compound  system  functional  E(ε) − E(0) [meV/atom]  average in-plane stress (tensile positive) [GPa]
hexagonal trilithium phosphide  +3% biaxial strain in the (0001) plane  PBEsol  9.240  3.189